Simulation summary

formula; symmetry; method; remark; total magnetic moment per atom [Bohr magnetons per atom]
Mn3BiSb2; Cmcm; DFT (r2SCAN); -; 1.91
trigonal MoMgLi7O6F3; P312, trigonal; DFT (r2SCAN); -; 0.00
trigonal SnB2O3F2; P31m, trigonal; r2SCAN+rVV10; -; 0.00
cubic AlTlO2; P213, cubic; hybrid DFT (HSE06); -; 0.00
hexagonal HgNaSb; P63/mmc, hexagonal; HSEsol; -; 0.00
hexagonal Pb4Hg3Rh3Cs2; P6/mmm, hexagonal; DFT (r2SCAN); -; 0.00
monoclinic dibarium ferrite (Ba2Fe2O5); C2/m, monoclinic; r2SCAN+U; -; 0.00
tetragonal Mg2NI; I-42d, tetragonal; DFT (r2SCAN); -; 0.00
monoclinic MoKN2F4; Cm, monoclinic; r2SCAN+U; -; 0.00
Au2Sb3; R-3m; r2SCAN+rVV10; -; 0.00
triclinic Cs5(O2)2(OH)3·H2O; P1, triclinic; DFT (r2SCAN); the magnetic order is undecided; 0.11
eta-Ta2N3; -; DFT (r2SCAN); -; 0.00